Simulation summary

Task: estimate the EAM (force field) result for orthorhombic TaNi3 (under uniaxial strain of -3.6% in the [001] direction, other dimensions fixed).
Answer: E_strain 15.71 meV/atom and uniaxial stress (tension positive) -12.44 GPa